{"formula": "nitrogen–silver neutral-atom pair in isolation", "case": "lowest electronic state found, the interaction energy over the bare nuclei's repulsion", "xc": "scalar-relativistic r2SCAN", "remark": "not checked against measurements", "screening function φ(1.6 Å)": 0.000157, "screening function φ(1.8 Å)": -0.000384, "screening function φ(2 Å)": -0.000562}
{"formula": "sodium–iron neutral-atom pair in isolation", "case": "lowest electronic state found, the interaction energy over the bare nuclei's repulsion", "xc": "scalar-relativistic r2SCAN", "remark": "not checked against measurements", "screening function φ(1.6 Å)": 0.00147, "screening function φ(1.8 Å)": 0.000633, "screening function φ(2 Å)": 0.000128, "screening function φ(2.2 Å)": -0.000186, "screening function φ(2.4 Å)": -0.000366}
{"formula": "nickel–lanthanum neutral-atom pair in isolation", "case": "lowest electronic state found, the interaction energy over the bare nuclei's repulsion", "xc": "scalar-relativistic r2SCAN", "remark": "not checked against measurements; r2SCAN's free La atom has a configuration that isn't the lowest in CCSD(T)", "screening function φ(1.6 Å)": 0.000199, "screening function φ(1.8 Å)": -0.000139, "screening function φ(2 Å)": -0.000286}
{"formula": "cadmium–hafnium neutral-atom pair in isolation", "case": "lowest electronic state found, the interaction energy over the bare nuclei's repulsion", "xc": "scalar-relativistic r2SCAN", "remark": "not checked against measurements; lacks spin-orbit coupling, which matters here", "screening function φ(1.1 Å)": 0.00354, "screening function φ(1.2 Å)": 0.00252, "screening function φ(1.3 Å)": 0.00180, "screening function φ(1.4 Å)": 0.00129, "screening function φ(1.5 Å)": 0.000930, "screening function φ(1.6 Å)": 0.000672}
{"formula": "potassium–tantalum neutral-atom pair in isolation", "case": "lowest electronic state found, the interaction energy over the bare nuclei's repulsion", "xc": "scalar-relativistic r2SCAN", "remark": "not checked against measurements; lacks spin-orbit coupling, which matters here", "screening function φ(1 Å)": 0.00718, "screening function φ(1.1 Å)": 0.00517, "screening function φ(1.2 Å)": 0.00374, "screening function φ(1.3 Å)": 0.00271, "screening function φ(1.4 Å)": 0.00196, "screening function φ(1.5 Å)": 0.00141}
{"formula": "nickel–tantalum neutral-atom pair in isolation", "case": "lowest electronic state found, the interaction energy over the bare nuclei's repulsion", "xc": "scalar-relativistic r2SCAN", "remark": "not checked against measurements", "screening function φ(0.8 Å)": 0.0106, "screening function φ(0.9 Å)": 0.00685}
{"formula": "zinc–lanthanum neutral-atom pair in isolation", "case": "lowest electronic state found, the interaction energy over the bare nuclei's repulsion", "xc": "scalar-relativistic r2SCAN", "remark": "not checked against measurements", "screening function φ(0.3 Å)": 0.122, "screening function φ(0.35 Å)": 0.0957, "screening function φ(0.4 Å)": 0.0761, "screening function φ(0.45 Å)": 0.0599, "screening function φ(0.5 Å)": 0.0478, "screening function φ(0.6 Å)": 0.0319}
{"formula": "titanium–silver neutral-atom pair in isolation", "case": "lowest electronic state found, the interaction energy over the bare nuclei's repulsion", "xc": "scalar-relativistic r2SCAN", "remark": "not checked against measurements; r2SCAN's free Ti atom has a configuration that isn't the lowest in CCSD(T)", "screening function φ(0.9 Å)": 0.0120, "screening function φ(1 Å)": 0.00837, "screening function φ(1.1 Å)": 0.00590, "screening function φ(1.2 Å)": 0.00415, "screening function φ(1.3 Å)": 0.00289, "screening function φ(1.4 Å)": 0.00200}